Calculated properties

Task: estimate the DFT (PBEsol) result for a monolayer of NbOBr2 isostructural with NbOI2 (at +4% strain along the metal-oxygen chain axis with the other axis held, relaxed from a polar start) (remark: not checked against measurements).
Answer: lattice constant along the metal-oxygen chain axis 4.018 Å, lattice constant along the halogen-bridged axis 6.966 Å, thickness between the outermost atomic planes 4.14 Å, metal dimerization (long minus short metal-metal distance across the halogen bridges) 0.959 Å, 2D electric polarization in the plane of the sheet 226 pC/m and metal-ion effective charge averaged over its polar off-centering 8.7 e